Computed values

At the r2SCAN + T-matrix and Boltzmann transport level, W_Si in 4H-SiC (4H polytype, quasi-cubic (k) Si site, charge +2, no free-carrier scattering, averaged over directions) (remark: this method missed its lab check on dopants that give free carriers; the defect's scattering is probably a little low) shows a threshold defect concentration (lowering the lattice thermal conductivity at 300 K by 10%) of 8.2e+17 cm⁻³ and a threshold defect concentration (lowering the lattice thermal conductivity at 300 K by 50%) of 2.6e+19 cm⁻³.
According to HSE06 (partly with r2SCAN force constants) + T-matrix and Boltzmann transport, Co on Al's site in wurtzite AlN [P63mc] (charge -1, 3 unpaired electrons, no free-carrier scattering, averaged over directions) (remark: the same calculation in r2SCAN missed its lab check on dopants that give free carriers; the defect's scattering is probably a little low; leaves out scattering by the defect's spin or reorientation) has a threshold defect concentration (lowering the lattice thermal conductivity at 300 K by 10%) of 5.6e+18 cm⁻³ and a threshold defect concentration (lowering the lattice thermal conductivity at 300 K by 50%) of 1e+20 cm⁻³.